Computed values

Task: estimate the optB88-vdW result for Ag3 Sr1 in R-3m, #166.
Answer: density of electronic states g(E) within roughly 0.2 eV on either side of the Fermi level 0.351 states/eV per atom and mean Fermi speed 8.352 10⁵ m/s

Task: estimate the rev-vdW-DF2 result for Hf3 S6 Se2 W1 in C2/m, #12.
Answer: atomic volume 21 Å^3/atom